When the etch step (*Si)2(*SiI)SiI → the surface without it + SiI2(g) (SiI2 leaving, with its neighbour's I) on I-terminated Si(100)-(2×1), one I per dimer atom (1.18 nm² cell) is calculated with RPBE//r²SCAN+rVV10 (remark: r2SCAN+rVV10 missed its lab check on desorption; a ligand bridges two atoms, which the equation doesn't show; for the first to leave a perfect terrace; includes the strain of a crowded layer), the reaction energy including product desorption is 2.87 eV.